Simulation summary

Calculations on the band of the O-H stretch of weakly hydrogen-bonded OH bonded to Si (2 modes per cell) at the reacting site after the step O-SiMe3* + HfCl4 → O-HfCl3* + SiMe3Cl (earlier: SiMe3(NMe2) binds at O-H and loses NMe2 as HNMe2) on OH-terminated α-cristobalite SiO<sub>2</sub>(101) with 4.9 single Si-OH groups per nm² (1.6 nm² surface cell) with PBEsol (remark: not checked against measurements; the product may have lower forms; rough, from few k-points) yield an infrared intensity per cell, sum of the two in-plane polarizations of 640 km/mol.